Calculated properties

[first-order quasi-harmonic phonons in HSE06 (with r2SCAN's k-mesh correction)] yttrium aluminum telluride (Y₂AlTe) (space group Cmcm, orthorhombic): quasi-harmonic atomic volume at 300 K (HSE06) = 27.38 A^3/atom, degree of cancellation of the positive part of the thermal expansion by negative-γ phonon modes at 300 K with the HSE06 hybrid functional = 0.00 %